Crystal & Symmetry & System & Theory & Result \\
\hline
Ca2Pd2Ag & Immm & - & DFT (r2SCAN) & electrical resistivity along the a axis at 300 K 6.8 μΩ cm; electrical resistivity along the b axis at 300 K 5.9 μΩ cm; ρc(300 K) 9.7 μΩ cm \\
Nb6 Zn7 & R-3m & - & DFT (r2SCAN) & one-dimensional r.m.s. amplitude of vibration of niobium atoms at 0 K 0.034 Å; one-dimensional r.m.s. amplitude of vibration of zinc atoms at 0 K 0.040 Å \\
tantalum oxide nitride & C2/m & free carriers (electrons) & r2SCAN + SOC & thermopower S with 1e+18 carriers/cm³ at 900 K -745 μV/K; thermopower S with 1e+19 carriers/cm³ at 900 K -547 μV/K; thermopower S with 1e+20 carriers/cm³ at 900 K -349 μV/K; thermopower S with 1e+21 carriers/cm³ at 900 K -161 μV/K \\
SrP2O6 & P21/c & - & DFT (r2SCAN) & one-dimensional r.m.s. amplitude of vibration of strontium atoms at 298 K 0.096 Å; one-dimensional r.m.s. amplitude of vibration of phosphorus atoms at 298 K 0.090 Å; one-dimensional r.m.s. amplitude of vibration of oxygen atoms at 298 K 0.116 Å \\